formula; space group; case; functional; remark; top optical phonon [cm-1]
Fe2Ni2In; R-3m; -; SevenNet-0 (machine-learned potential); without LO-TO splitting; 194
Cd3Hg2STe4; R3m; -; DFT (PBEsol); without LO-TO splitting; 242
Pb2Cd2S3Se; R-3m; +2.4% shear strain between [1-100] and [0001]; hybrid DFT (HSE06); without LO-TO splitting; 251
MgInGa4S8; F-43m; -2% [111] uniaxial strain; CHGNet 0.3.0 (machine-learned potential); without LO-TO splitting; 315